Relaxed structures from a DFT study of these cases:
- P on Si's site with added H near the interface of SiO2 on Si0.75Ge0.25(001) strained to Si
- P on Si's site near the interface of SiO2 on Si0.75Ge0.25(001) strained to Si

They can include metastable forms and reference structures, such as a clean host or a free molecule. Learned potentials proposed many of the starting structures, and made any amorphous part.

A periodic cell (Ge20H6O69PSi112, charge -1), relaxed in HSE06:
208
Lattice="10.8886 0 0 0 10.8886 0 0.5327 0.1803 30.2467" pbc="T T T"
O 2.84 8.201 0.182
O 8.341 2.721 0.284
Si 1.687 7.106 0.637
Si 1.315 1.283 0.74
Si 4.436 4.13 0.664
Si 3.959 9.319 0.672
Si 7.27 1.574 0.8
Si 7.49 7.39 0.814
Si 9.178 9.117 0.787
Si 9.457 3.783 0.882
Si 2.847 5.424 1.879
Si 2.842 0.034 2.008
Si 8.346 5.53 2.016
Si 0.12 8.206 2.004
Si 5.606 8.21 1.979
Si 5.7 2.776 2.084
Si 8.313 10.856 2.127
Si 0.068 2.603 2.201
Si 1.529 4.069 3.335
Si 4.227 6.788 3.292
Si 4.228 1.413 3.352
Si 7.018 4.157 3.431
Si 9.721 6.818 3.414
Si 1.491 9.554 3.382
Si 6.876 9.557 3.437
Si 9.629 1.288 3.55
Si 2.893 2.767 4.733
Si 2.891 8.174 4.679
Si 8.314 8.198 4.734
Si 8.327 2.764 4.802
Ge 0.161 5.404 4.779
Ge 5.549 5.454 4.774
Ge 5.521 10.914 4.811
Ge 0.137 10.825 4.87
Ge 1.536 1.405 6.181
Ge 6.946 1.418 6.2
Si 4.203 4.083 6.182
Si 9.679 4.057 6.202
Ge 1.559 6.832 6.154
Ge 6.961 6.855 6.18
Si 4.165 9.502 6.164
Si 9.618 9.483 6.22
Si 8.319 5.424 7.535
Si 11.009 8.15 7.539
Si 2.857 10.865 7.55
Si 11.016 2.728 7.584
Si 5.554 2.762 7.567
Si 2.886 5.441 7.568
Si 5.54 8.201 7.556
Si 8.301 10.89 7.57
Si 4.191 1.383 8.879
Si 9.634 1.385 8.942
Si 1.526 4.065 8.911
Si 6.968 4.081 8.906
Si 4.201 6.839 8.94
Si 9.656 6.796 8.887
Si 1.487 9.5 8.89
Si 6.922 9.54 8.909
Si 8.298 8.159 10.202
Si 2.885 2.728 10.269
Si 8.296 2.759 10.306
Ge 5.584 5.428 10.293
Ge 11.006 5.403 10.268
Si 2.831 8.199 10.289
Ge 10.984 10.829 10.289
Ge 5.524 10.913 10.276
Si 9.569 9.449 11.649
Ge 1.529 1.352 11.661
Ge 6.892 1.426 11.72
Si 4.223 4.049 11.681
Si 9.667 4.072 11.712
Ge 1.506 6.777 11.708
Ge 6.986 6.85 11.7
Si 4.145 9.569 11.673
Si 11.027 2.699 13.013
Si 2.928 5.392 13.048
Si 10.899 8.114 13.006
Si 5.522 8.232 12.967
Si 8.219 10.799 12.967
Si 8.33 5.431 13.085
Si 2.846 10.884 13.114
Si 5.513 2.787 13.153
Si 9.599 1.272 14.219
Si 1.577 4.003 14.346
Si 4.255 6.871 14.344
Si 1.408 9.419 14.321
Si 6.852 9.515 14.382
Si 4.152 1.42 14.542
Si 6.972 4.127 14.497
P 9.618 6.816 14.46
Si 10.876 10.746 15.556
Si 8.357 2.619 15.659
Ge 11.102 5.359 15.718
Si 2.806 8.142 15.675
Si 8.245 8.219 15.722
Ge 5.752 5.73 15.816
Si 3.004 2.959 15.918
Ge 5.553 10.896 15.862
O 1.03 0.868 16.316
Si 10.043 3.615 16.919
Si 4.185 4.587 17.046
Si 9.402 9.738 17.035
Si 7.272 1.135 17.106
Si 1.795 6.561 17.064
Si 3.959 9.585 17.077
Si 0.783 2.022 17.419
O 2.295 2.616 17.421
Ge 6.953 7.149 17.459
O 2.993 5.584 17.605
O 8.331 10.86 17.597
H 3.03 10.491 17.806
O 5.003 3.972 18.317
H 9.619 4.035 18.264
O 6.791 2.003 18.408
O 1.068 7.185 18.379
O 9.956 8.926 18.351
Si 5.361 8.553 18.587
O 11.164 1.285 18.77
Si 6.301 3.392 19.071
O 7.529 4.457 19.143
Si 10.612 7.658 19.121
O 9.581 6.4 19.193
Si 8.001 6.006 19.366
O 5.936 9.848 19.443
O 4.801 7.521 19.75
Si 10.9 1.27 20.352
O 5.82 3.098 20.571
O 11.043 8.161 20.597
O 9.316 1.204 20.737
O 0.652 2.618 20.936
Si 5.636 10.407 20.935
O 0.683 10.797 20.933
O 4.639 0.783 21.004
O 7.747 6.309 20.959
O 3.244 2.961 21.249
Si 4.707 2.338 21.446
Si 4.588 7.666 21.351
Si 10.924 9.45 21.559
O 7.03 10.895 21.565
O 1.597 4.97 21.657
O 3.066 7.251 21.699
Si 8.585 0.252 21.834
Si 1.779 3.351 21.815
O 4.929 9.2 21.761
O 9.344 9.713 21.816
O 5.548 6.697 22.205
Si 7.037 6.114 22.404
Si 2.345 6.086 22.554
O 6.982 4.558 22.867
O 5.217 2.526 22.972
O 0.774 9.176 22.959
O 8.739 0.923 23.286
O 1.531 2.832 23.32
O 3.478 5.268 23.364
O 1.353 6.732 23.644
O 7.749 6.952 23.595
Si 6.202 3.494 23.817
H 1.965 3.258 24.064
Si 0.675 8.103 24.156
O 10.037 7.785 24.493
Si 8.103 1.21 24.734
O 7.213 2.557 24.65
O 5.33 4.333 24.89
Si 3.93 5.124 24.897
Si 8.607 7.236 24.939
O 7.2 10.818 25.185
O 1.391 8.685 25.46
O 2.745 4.238 25.567
O 4.091 6.576 25.565
O 9.339 1.475 25.736
O 8.772 5.844 25.76
O 7.959 8.38 25.894
O 5.45 8.841 25.986
H 2.859 10.628 26.124
Si 6.894 9.57 26.182
O 0.777 2.708 26.415
Si 4.552 7.666 26.67
Si 2.151 9.459 26.658
Si 10.169 2.253 26.878
Si 2.05 3.589 26.875
O 9.371 3.631 27.216
Si 8.998 5.213 27.237
O 3.236 8.395 27.268
O 3.148 2.649 27.585
O 5.331 4.161 27.669
O 6.934 10.197 27.679
O 5.397 6.84 27.784
O 1.077 9.961 27.758
O 1.64 4.792 27.855
O 10.211 6.041 27.945
O 5.382 1.458 28.008
O 10.349 1.189 28.089
O 7.622 5.401 28.051
Si 4.595 2.842 28.277
Si 6.044 5.461 28.351
Si 6.171 0.249 28.761
Si 0.596 5.547 28.829
Si 11.042 10.785 28.804
O 1.405 6.741 29.549
O 9.953 9.774 29.452
H 7.744 7.325 29.626
O 5.128 10.21 29.577
O 7.238 0.959 29.73
O 4.438 3.157 29.853
O 10.913 4.481 29.883
H 2.41 2.433 30.047
O 5.8 5.375 29.952
O 1.024 0.388 30.06

A periodic cell (Ge20H6O69PSi112, net moment 1 μB), relaxed in HSE06:
208
Lattice="10.8886 0 0 0 10.8886 0 0.5327 0.1803 30.2467" pbc="T T T"
O 2.83 8.195 0.186
O 8.33 2.717 0.285
Si 4.423 4.125 0.649
Si 1.674 7.099 0.624
Si 1.299 1.276 0.726
Si 3.95 9.317 0.659
Si 7.257 1.568 0.787
Si 7.474 7.383 0.798
Si 9.165 9.112 0.774
Si 9.448 3.781 0.869
Si 2.835 5.42 1.869
Si 2.83 0.032 1.995
Si 8.333 5.527 2.002
Si 0.109 8.201 1.991
Si 5.596 8.205 1.968
Si 5.687 2.772 2.071
Si 8.302 10.853 2.116
Si 0.06 2.603 2.192
Si 4.217 1.407 3.34
Si 1.516 4.069 3.328
Si 4.216 6.781 3.28
Si 7.005 4.152 3.417
Si 9.71 6.812 3.402
Si 1.479 9.551 3.367
Si 6.864 9.555 3.426
Si 9.621 1.283 3.536
Si 2.883 2.764 4.726
Si 2.881 8.173 4.67
Si 8.304 8.194 4.728
Si 8.319 2.759 4.792
Ge 0.153 5.407 4.771
Ge 5.541 5.45 4.762
Ge 5.513 10.914 4.801
Ge 0.129 10.822 4.857
Ge 1.548 6.832 6.144
Ge 1.525 1.399 6.167
Ge 6.937 1.415 6.188
Si 4.196 4.081 6.171
Si 9.671 4.057 6.19
Ge 6.949 6.847 6.165
Si 4.159 9.502 6.153
Si 9.612 9.483 6.209
Si 8.312 5.427 7.526
Si 5.538 8.199 7.545
Si 11.007 8.153 7.533
Si 2.85 10.87 7.541
Si 11.014 2.726 7.574
Si 5.552 2.761 7.559
Si 2.879 5.446 7.557
Si 8.296 10.893 7.561
Si 4.187 1.383 8.872
Si 9.633 1.38 8.937
Si 1.52 4.067 8.9
Si 6.96 4.084 8.901
Si 4.2 6.837 8.932
Si 9.654 6.794 8.879
Si 1.48 9.507 8.887
Si 6.915 9.541 8.9
Si 8.296 8.162 10.201
Si 2.884 2.734 10.264
Si 8.294 2.76 10.305
Ge 5.583 5.433 10.29
Ge 11.006 5.407 10.263
Si 2.832 8.203 10.286
Ge 10.99 10.841 10.293
Ge 5.523 10.916 10.271
Si 9.572 9.459 11.645
Ge 1.531 1.362 11.662
Ge 6.887 1.426 11.712
Si 4.222 4.058 11.679
Si 9.668 4.077 11.707
Ge 1.504 6.779 11.697
Ge 6.982 6.852 11.694
Si 4.15 9.573 11.672
Si 11.032 2.707 13.02
Si 2.926 5.411 13.05
Si 10.911 8.116 13.006
Si 5.532 8.238 12.971
Si 8.219 10.813 12.968
Si 8.331 5.44 13.087
Si 2.848 10.895 13.117
Si 5.521 2.793 13.152
Si 9.601 1.282 14.223
Si 4.262 6.88 14.348
Si 1.41 9.429 14.325
Si 1.572 4.023 14.354
Si 6.86 9.523 14.387
Si 4.161 1.423 14.546
Si 6.971 4.139 14.501
P 9.626 6.818 14.462
Si 10.884 10.761 15.565
Si 8.36 2.633 15.663
Ge 11.106 5.381 15.734
Si 2.814 8.157 15.678
Si 8.252 8.221 15.737
Ge 5.758 5.744 15.825
Si 3.007 2.968 15.925
Ge 5.563 10.906 15.87
O 1.038 0.892 16.309
Si 10.046 3.63 16.923
Si 9.412 9.747 17.046
Si 7.28 1.148 17.114
Si 4.189 4.597 17.053
Si 1.804 6.584 17.074
Si 3.966 9.599 17.081
Si 0.786 2.034 17.427
O 2.297 2.632 17.423
Ge 6.957 7.16 17.471
O 2.995 5.594 17.602
O 8.338 10.87 17.592
H 3.034 10.514 17.794
O 5.008 3.979 18.316
H 9.618 4.054 18.265
O 6.795 2.013 18.41
O 1.074 7.204 18.384
O 9.962 8.935 18.356
Si 5.363 8.567 18.597
O 11.157 1.285 18.762
Si 6.304 3.402 19.078
O 7.534 4.467 19.133
Si 10.617 7.669 19.133
O 9.587 6.409 19.189
Si 8.01 6.011 19.375
O 5.938 9.864 19.44
O 4.803 7.53 19.748
Si 10.898 1.279 20.351
O 5.822 3.111 20.574
O 11.046 8.17 20.605
O 9.314 1.217 20.733
O 0.655 2.634 20.91
Si 5.633 10.422 20.935
O 0.681 10.806 20.931
O 4.636 0.798 20.992
O 7.749 6.311 20.96
O 3.244 2.976 21.238
Si 4.703 2.35 21.446
Si 4.587 7.676 21.354
O 1.593 4.982 21.649
Si 10.921 9.463 21.566
O 7.027 10.911 21.56
O 3.066 7.259 21.693
Si 8.582 0.264 21.832
Si 1.776 3.364 21.802
O 4.926 9.213 21.754
O 9.339 9.724 21.806
O 5.552 6.71 22.204
Si 7.037 6.119 22.409
Si 2.344 6.095 22.55
O 6.976 4.564 22.868
O 5.212 2.533 22.971
O 0.762 9.188 22.967
O 8.736 0.93 23.285
O 1.521 2.833 23.301
O 3.475 5.272 23.358
O 1.357 6.744 23.642
O 7.757 6.958 23.59
Si 6.197 3.499 23.819
H 1.947 3.254 24.052
Si 0.675 8.11 24.161
O 10.042 7.78 24.509
O 7.207 2.559 24.65
Si 8.094 1.211 24.731
O 5.324 4.337 24.892
Si 3.922 5.126 24.893
Si 8.607 7.237 24.941
O 7.19 10.819 25.178
O 1.396 8.697 25.46
O 2.737 4.237 25.56
O 4.079 6.575 25.565
O 9.329 1.47 25.738
O 8.756 5.841 25.761
O 7.954 8.381 25.892
O 5.443 8.84 25.979
H 2.861 10.637 26.14
Si 6.886 9.569 26.172
O 0.767 2.705 26.41
Si 4.546 7.667 26.666
Si 2.153 9.464 26.662
Si 10.159 2.251 26.875
Si 2.04 3.586 26.864
O 9.364 3.627 27.22
Si 8.986 5.208 27.233
O 3.234 8.397 27.273
O 3.136 2.646 27.58
O 5.318 4.16 27.667
O 6.926 10.194 27.672
O 1.631 4.789 27.848
O 5.393 6.841 27.781
O 1.076 9.957 27.767
O 10.196 6.038 27.945
O 5.373 1.458 28.004
O 10.342 1.188 28.09
O 7.613 5.392 28.057
Si 4.582 2.84 28.267
Si 6.034 5.46 28.344
Si 6.161 0.245 28.748
Si 0.586 5.542 28.817
Si 11.029 10.779 28.798
O 9.935 9.766 29.443
O 1.393 6.737 29.542
H 7.728 7.323 29.611
O 5.118 10.208 29.571
O 7.228 0.951 29.724
O 4.422 3.151 29.847
O 10.911 4.479 29.882
O 5.785 5.375 29.948
H 2.391 2.418 30.024
O 0.992 0.373 30.076

A periodic cell (Ge20H7O69PSi112), relaxed in r2SCAN:
209
Lattice="10.8886 0 0 0 10.8886 0 0.5327 0.1803 30.2467" pbc="T T T"
O 2.818 8.201 0.149
O 8.331 2.714 0.246
Si 4.408 4.12 0.636
Si 1.659 7.105 0.591
Si 3.94 9.322 0.626
Si 1.286 1.285 0.709
Si 9.147 9.109 0.745
Si 7.253 1.57 0.76
Si 9.446 3.784 0.833
Si 7.457 7.382 0.757
Si 2.816 5.42 1.843
Si 5.585 8.208 1.939
Si 2.831 0.043 1.968
Si 8.327 5.53 1.966
Si 0.1 8.207 1.963
Si 5.687 2.774 2.052
Si 8.295 10.855 2.092
Si 0.051 2.614 2.175
Si 4.219 1.408 3.323
Si 1.507 4.076 3.316
Si 4.208 6.78 3.256
Si 1.475 9.557 3.341
Si 7.005 4.155 3.395
Si 9.706 6.812 3.375
Si 6.856 9.556 3.405
Si 9.617 1.282 3.516
Si 2.881 2.765 4.708
Ge 5.539 5.451 4.74
Si 2.876 8.176 4.651
Si 8.302 8.194 4.709
Si 8.317 2.761 4.777
Ge 0.147 5.417 4.758
Ge 0.128 10.825 4.838
Ge 5.513 10.916 4.787
Ge 1.524 1.399 6.147
Ge 1.544 6.838 6.13
Ge 6.949 6.845 6.142
Si 4.159 9.504 6.138
Ge 6.936 1.416 6.173
Si 4.198 4.083 6.154
Si 9.669 4.064 6.176
Si 9.614 9.484 6.192
Si 5.554 2.762 7.549
Si 2.879 5.449 7.541
Si 8.312 5.437 7.515
Si 5.548 8.197 7.526
Si 11.009 8.158 7.53
Si 2.848 10.876 7.528
Si 8.296 10.896 7.548
Si 11.019 2.729 7.555
Si 4.19 1.383 8.867
Si 9.644 1.379 8.922
Si 1.518 4.071 8.89
Si 6.96 4.091 8.896
Si 4.211 6.835 8.914
Si 9.657 6.794 8.881
Si 1.482 9.518 8.886
Si 6.921 9.538 8.891
Si 8.314 8.182 10.217
Si 2.885 2.739 10.266
Si 8.305 2.762 10.3
Ge 5.589 5.442 10.293
Ge 11.023 5.417 10.268
Si 2.843 8.196 10.277
Ge 5.525 10.908 10.266
Ge 10.993 10.855 10.297
Ge 1.537 1.363 11.674
Ge 6.894 1.416 11.693
Si 4.222 4.072 11.683
Si 9.68 4.084 11.71
Ge 1.485 6.823 11.697
Ge 6.992 6.858 11.696
Si 9.629 9.449 11.668
Si 4.156 9.567 11.678
Si 11.045 2.71 13.044
Si 2.916 5.449 13.043
Si 5.547 8.239 12.994
Si 8.242 10.828 12.961
Si 5.517 2.762 13.148
Si 8.291 5.402 13.093
Si 10.817 7.987 13.085
Si 2.828 10.872 13.141
Si 9.61 1.284 14.251
Si 1.359 9.371 14.275
Si 1.591 4.043 14.373
Si 4.257 6.891 14.372
Si 6.884 9.546 14.396
Si 6.937 4.101 14.502
Si 4.17 1.398 14.553
P 9.369 6.513 14.827
Si 10.907 10.737 15.569
Si 8.379 2.65 15.696
Si 2.794 8.179 15.687
Ge 0.283 5.342 15.848
Ge 5.761 5.743 15.834
H 8.582 5.681 15.771
Si 8.212 8.255 15.835
Si 3.039 2.966 15.943
Ge 5.591 10.919 15.898
O 1.092 0.861 16.289
Si 10.088 3.579 16.999
Si 7.31 1.162 17.149
Si 4.211 4.604 17.084
Si 1.844 6.601 17.132
Si 3.947 9.631 17.082
Si 9.439 9.765 17.096
Si 0.826 1.969 17.442
O 2.326 2.607 17.438
Ge 6.894 7.196 17.517
O 3.036 5.611 17.664
O 8.379 10.903 17.652
H 3.029 10.574 17.778
O 5.02 3.976 18.35
H 9.663 3.95 18.362
O 1.107 7.219 18.442
O 10.003 8.973 18.419
O 6.814 2.014 18.45
Si 5.298 8.578 18.619
O 0.347 1.17 18.767
Si 6.327 3.411 19.106
O 7.549 4.487 19.137
O 9.584 6.427 19.171
Si 10.632 7.676 19.171
Si 8.002 6.042 19.375
O 5.914 9.864 19.459
O 4.703 7.557 19.768
Si 10.94 1.227 20.353
O 5.861 3.119 20.61
O 9.348 1.177 20.711
O 11.035 8.135 20.668
O 0.687 2.605 20.877
O 4.649 0.806 21.025
O 7.749 6.341 20.966
Si 5.637 10.421 20.96
O 0.714 10.773 20.989
O 3.271 2.998 21.226
Si 4.546 7.687 21.38
Si 4.723 2.363 21.466
O 1.589 4.979 21.626
Si 10.936 9.436 21.625
O 7.046 10.903 21.561
Si 8.601 0.262 21.837
Si 1.79 3.359 21.778
O 3.025 7.291 21.753
O 4.936 9.212 21.793
O 9.357 9.72 21.876
O 5.513 6.677 22.18
Si 7.012 6.125 22.401
Si 2.322 6.079 22.562
O 6.995 4.566 22.863
O 5.211 2.549 23.001
O 0.79 9.152 23.022
O 8.737 0.986 23.268
O 1.532 2.827 23.28
O 3.472 5.252 23.346
O 7.689 6.985 23.597
O 1.324 6.677 23.676
Si 6.211 3.519 23.833
H 1.984 3.236 24.026
Si 0.655 8.052 24.195
O 10.005 7.749 24.485
Si 8.092 1.22 24.723
O 7.212 2.578 24.68
O 5.349 4.387 24.896
Si 3.922 5.13 24.884
Si 8.567 7.227 24.936
O 7.187 10.812 25.136
O 2.755 4.208 25.543
O 1.347 8.599 25.53
O 4.036 6.588 25.559
O 9.323 1.442 25.747
O 8.706 5.821 25.743
O 7.947 8.376 25.905
O 5.431 8.845 25.944
Si 6.877 9.571 26.145
H 2.808 10.597 26.062
O 0.755 2.703 26.384
Si 4.538 7.677 26.651
Si 2.134 9.442 26.663
Si 2.031 3.579 26.844
Si 10.153 2.246 26.869
O 9.35 3.62 27.21
Si 8.961 5.199 27.219
O 3.247 8.418 27.291
O 3.108 2.63 27.582
O 6.923 10.203 27.642
O 5.276 4.172 27.652
O 1.624 4.803 27.808
O 5.401 6.852 27.757
O 1.088 9.974 27.779
O 10.176 6.043 27.915
O 5.368 1.464 27.968
O 10.347 1.206 28.103
O 7.597 5.369 28.061
Si 4.562 2.836 28.252
Si 6.015 5.462 28.329
Si 6.152 0.251 28.716
Si 0.574 5.551 28.779
Si 11.02 10.785 28.8
O 9.912 9.764 29.412
O 1.375 6.755 29.503
O 5.103 10.21 29.532
H 7.709 7.329 29.569
O 7.222 0.952 29.696
O 4.42 3.13 29.84
O 10.913 4.474 29.843
O 5.758 5.382 29.935
H 2.344 2.416 29.974
O 0.961 0.356 30.104

A periodic cell (Ge20H7O69PSi112), relaxed in r2SCAN:
209
Lattice="10.8886 0 0 0 10.8886 0 0.5327 0.1803 30.2467" pbc="T T T"
O 2.826 8.196 0.147
O 8.339 2.709 0.245
Si 4.413 4.121 0.632
Si 1.668 7.103 0.59
Si 3.944 9.321 0.624
Si 1.287 1.279 0.703
Si 7.464 7.375 0.749
Si 9.151 9.102 0.737
Si 7.259 1.568 0.756
Si 9.454 3.778 0.834
Si 2.824 5.418 1.841
Si 5.593 8.203 1.93
Si 2.833 0.038 1.963
Si 5.693 2.771 2.045
Si 8.333 5.523 1.959
Si 0.106 8.203 1.957
Si 8.302 10.848 2.084
Si 0.061 2.609 2.173
Si 4.219 6.775 3.249
Si 4.228 1.401 3.313
Si 1.518 4.069 3.31
Si 1.481 9.551 3.334
Si 7.014 4.149 3.388
Si 9.716 6.802 3.365
Si 6.867 9.546 3.397
Si 9.627 1.273 3.508
Si 2.885 8.17 4.641
Si 2.893 2.756 4.699
Ge 0.156 5.406 4.748
Ge 5.549 5.445 4.732
Si 8.314 8.182 4.697
Si 8.326 2.752 4.766
Ge 0.137 10.817 4.831
Ge 5.523 10.907 4.774
Ge 1.538 1.389 6.137
Si 4.21 4.072 6.144
Ge 1.555 6.827 6.114
Ge 6.965 6.833 6.132
Si 4.171 9.496 6.125
Ge 6.947 1.404 6.16
Si 9.681 4.051 6.165
Si 9.626 9.469 6.178
Si 0.145 2.716 7.544
Si 5.566 2.748 7.537
Si 2.889 5.44 7.525
Si 8.323 5.418 7.506
Si 0.137 8.146 7.515
Si 5.564 8.19 7.508
Si 2.864 10.868 7.518
Si 8.307 10.878 7.528
Si 4.202 1.375 8.862
Si 9.66 1.351 8.899
Si 1.535 4.061 8.876
Si 6.976 4.065 8.886
Si 4.234 6.821 8.888
Si 9.67 6.784 8.861
Si 1.504 9.501 8.871
Si 6.924 9.537 8.88
Ge 11.025 5.397 10.248
Si 8.31 8.161 10.188
Si 2.9 2.734 10.259
Si 8.316 2.713 10.277
Ge 5.597 5.422 10.268
Si 2.894 8.198 10.253
Ge 11.021 10.843 10.279
Ge 5.536 10.908 10.27
Ge 1.566 6.774 11.632
Si 9.599 9.469 11.622
Ge 1.554 1.357 11.664
Ge 6.917 1.39 11.714
Si 9.69 4.029 11.665
Si 4.247 4.058 11.678
Ge 6.983 6.843 11.663
Si 4.193 9.553 11.691
Si 10.978 8.09 12.934
Si 11.056 2.693 13.036
Si 8.355 5.414 13.009
Si 5.606 8.245 13.014
Si 8.226 10.774 13.008
Si 2.95 5.428 13.051
Si 2.863 10.889 13.132
Si 5.565 2.785 13.157
Si 9.598 1.281 14.239
P 9.682 6.77 14.294
Si 1.384 9.439 14.332
Si 1.594 4.038 14.368
Si 4.283 6.901 14.364
Si 6.991 4.183 14.501
Si 7.015 9.391 14.5
Si 4.223 1.392 14.566
Si 10.868 10.779 15.624
Si 8.369 2.671 15.674
Ge 11.1 5.44 15.703
Si 2.819 8.195 15.683
Si 3.053 2.97 15.947
Ge 5.776 5.787 15.867
Ge 5.65 10.863 15.878
Si 8.503 8.068 16.039
O 1.047 0.959 16.274
H 9.561 7.191 16.768
Si 10.058 3.69 16.924
Si 7.279 1.212 17.148
Si 4.188 4.643 17.082
Si 1.772 6.64 17.076
Si 3.955 9.662 17.08
Si 9.409 9.829 17.202
Si 0.795 2.071 17.43
O 2.316 2.655 17.442
O 2.955 5.622 17.586
Ge 6.887 7.239 17.572
O 8.376 0.125 17.704
H 3.02 10.634 17.709
H 9.617 4.14 18.255
O 6.728 2.088 18.407
O 4.974 4.083 18.395
O 1.036 7.247 18.389
Si 5.272 8.605 18.644
O 10.002 9.108 18.56
O 11.165 1.281 18.745
Si 6.281 3.47 19.121
O 7.531 4.511 19.185
Si 10.604 7.729 19.19
O 9.542 6.495 19.261
Si 7.964 6.077 19.425
O 5.893 9.889 19.482
O 4.676 7.586 19.795
Si 10.9 1.277 20.34
O 5.818 3.136 20.617
O 9.313 1.212 20.717
O 11.09 8.152 20.681
O 0.646 2.647 20.883
O 0.693 10.817 20.949
O 4.621 0.82 21.041
O 7.703 6.368 21.013
Si 5.617 10.443 20.984
O 3.23 3.009 21.242
Si 4.523 7.713 21.408
Si 4.685 2.379 21.476
O 1.563 5.01 21.629
Si 10.941 9.473 21.604
O 7.027 10.925 21.584
Si 8.588 0.276 21.838
Si 1.752 3.389 21.788
O 2.999 7.324 21.772
O 4.921 9.234 21.821
O 9.354 9.738 21.842
O 5.473 6.698 22.224
Si 6.972 6.141 22.44
Si 2.288 6.11 22.568
O 6.962 4.578 22.884
O 5.175 2.56 23.011
O 0.779 9.216 23.019
O 8.739 0.979 23.28
O 1.481 2.863 23.289
O 3.432 5.275 23.356
O 7.653 6.994 23.638
O 1.286 6.719 23.672
Si 6.181 3.521 23.843
H 1.942 3.261 24.034
Si 0.632 8.105 24.181
O 9.977 7.813 24.468
Si 8.077 1.22 24.726
O 7.186 2.572 24.678
O 5.319 4.389 24.905
Si 3.895 5.139 24.888
Si 8.564 7.249 24.948
O 7.176 10.808 25.138
O 2.731 4.211 25.542
O 1.33 8.636 25.521
O 4.014 6.593 25.57
O 8.747 5.84 25.745
O 9.298 1.452 25.761
O 7.939 8.377 25.938
O 5.421 8.847 25.948
H 2.811 10.618 26.062
Si 6.867 9.573 26.152
O 0.743 2.696 26.392
Si 4.521 7.685 26.655
Si 2.127 9.465 26.656
Si 2.018 3.578 26.844
Si 10.138 2.252 26.877
O 9.348 3.633 27.22
Si 8.964 5.213 27.222
O 3.231 8.433 27.288
O 3.101 2.635 27.581
O 6.914 10.21 27.646
O 5.267 4.179 27.652
O 1.613 4.805 27.804
O 5.379 6.861 27.768
O 1.085 9.998 27.775
O 10.167 6.052 27.945
O 5.363 1.473 27.969
O 7.585 5.387 28.038
O 10.329 1.214 28.115
Si 4.555 2.843 28.25
Si 6.006 5.471 28.324
Si 6.147 0.259 28.716
Si 0.575 5.551 28.786
Si 11.009 10.791 28.8
O 9.909 9.756 29.404
O 1.384 6.752 29.505
O 5.099 10.219 29.534
H 7.717 7.321 29.56
O 7.22 0.957 29.694
O 4.414 3.135 29.84
O 10.929 4.468 29.851
O 5.766 5.382 29.933
H 2.346 2.398 29.958
O 0.943 0.354 30.113
